Simulation summary

[r2SCAN-D4/SMD//B3LYP-D4] the aqueous cleavage of the Zn-O bond of Zn(OH)(H2O)2-OGa(OH)2(H2O) (a cluster model of an oxide of In, Ga, Zn or Sn, such as IGZO or ITO) by HCl, 3 further explicit waters, etchant at 1 mol/L, its parts already together, a path on which the metal first binds the new group (remark: this method missed its lab check; includes the metal's uptake of water; the metal may hold too few waters; forms with a further bridge, which can be much lower, were left out): ΔG of the reactant complex vs. separated reactants (25 °C) = -63.3 kJ/mol, Gibbs free energy of the first transition state (Zn-Cl bond formation) relative to the separated reactants at 25 °C = -47.7 kJ/mol, Gibbs free energy change from the separated reactants to the bond-intact intermediate bearing a new non-water ligand on the metal center at 25 °C = -78.6 kJ/mol, G_rel(TS2) at 25 °C (Zn–O bond rupture, isolated reactants = 0) = -56.8 kJ/mol, relative Gibbs energy of the post-reaction complex (25 °C, separated reactants as zero) = -74.0 kJ/mol
[PBE0-D3(BJ)] the gas-phase reaction cyclo[CH2CHCHCH2CHCHCHCH] → cyclo[CHCHCHCHCHCHCHCH] + H2: abs(ν_imag) at the TS = 1020 cm^-1, shortest C-H distance in the transition state (breaking bond) = 1.636 Å, longest C-H distance in the transition state (breaking bond) = 1.700 Å, length of the forming H-H bond at the TS = 0.89 Å
[rev-vdW-DF2] atomic Ru adsorbed on Ru(10-11): Bader charge on the adsorbate (net) = -0.06 e, work-function difference between the surface with and without the adsorbate, one adsorbate per 0.93 nm² = -0.38 eV, highest adsorbate normal-mode frequency (harmonic approximation) = 203 cm^-1
[r2SCAN with semicore states] amorphous InGaZnO4 of low density (5.24 g/cm³), In atom (bonded to 5 O at 2.04 to 2.42 Å), defect-free, quenched sample 1 (remark: such values missed their lab check, which had only other elements; a learned potential made the glass): QCC C_Q for In-115 = 232 MHz
[r2SCAN+rVV10 on rescaled PBEsol geometries] Cu (Fm-3m), adsorbed atomic N on the (111) surface, unreconstructed, with the A step (close-packed, with a square microfacet), on the vicinal (557) surface with terraces 12.4 Å wide, one N per 7.6 Å of step, with N at the step, bonded to 2 Cu of the step's edge and 2 Cu of the step's foot (remark: not checked against measurements): relative energy ΔE with respect to the most favorable terrace site = -0.71 eV
[scalar-relativistic r2SCAN] free pair of neutral iodine and barium atoms, energetically lowest electronic state obtained: HOMO level at 1.4 Å separation = -2.79 eV, HOMO level at 1.5 Å separation = -2.90 eV, HOMO level at 1.6 Å separation = -2.40 eV, HOMO level at 1.8 Å separation = -3.03 eV, HOMO level at 2 Å separation = -2.88 eV, HOMO level at 2.2 Å separation = -2.82 eV
[r2SCAN with spin–orbit coupling + Boltzmann transport with a constant mean free path] LaB2C2 (P4/mbm), r2SCAN structure (remark: the same calculation in r2SCAN missed its lab check): ordinary Hall effect (OHE) coefficient in a weak a-axis magnetic field at 295 K (negative for electrons) = -3.02 ×10⁻¹⁰ m³/C, initial slope dρ_H/dB of the ordinary Hall resistivity at 295 K for B ∥ c (negative if electron-like) = -3.24 ×10⁻¹⁰ m³/C, directional mean of the ordinary Hall coefficient for ωcτ ≪ 1 at 295 K (RH < 0 for electrons) = -3.09 ×10⁻¹⁰ m³/C
[r2SCAN + Boltzmann transport with a constant mean free path] LaAu2Si2 (lanthanum gold silicide) (I4/mmm, tetragonal), cell and coordinates from the r²SCAN meta-GGA (remark: this method missed its lab check): effective carrier density derived from the magnitude of the averaged Hall coefficient at 295 K = 1.83 ×10²² cm⁻³, 295 K Hall mobility per nm of MFP = 1.98 cm2/V·s